In<sub>3</sub>P<sub>2</sub>Sb (Cmc2<sub>1</sub>, orthorhombic), (110) surface plane, thickness t = 8.4 Å by r²SCAN => calculated minimum direct band gap 1.594 eV
Cs<sub>2</sub>PbSbH (P2<sub>1</sub>/m, monoclinic), (010) surface plane, thickness t = 11.6 Å by GGA-PBEsol (remark: doubtful: the gap is so narrow that the bands may be crossed or inverted) => calculated minimum direct band gap 0.026 eV